When tetragonal PtSi2Zr2 (P4/mbm, #127) is calculated with r2SCAN, the formation enthalpy is -1.08 eV atom⁻¹.
We ran PBEsol on tetragonal AuIn2Zr (P4/mmm, #123) and found that its elastic stiffness coefficient c13 is 84.36 GPa, its elastic stiffness coefficient c33 is 165.8 GPa, its elastic stiffness coefficient c44 is 59.55 GPa, its ν (Hill average) is 0.307, its aggregate compressional wave velocity V_P is 4.079 km s⁻¹ and its polycrystalline transverse sound velocity is 2.151 km s⁻¹.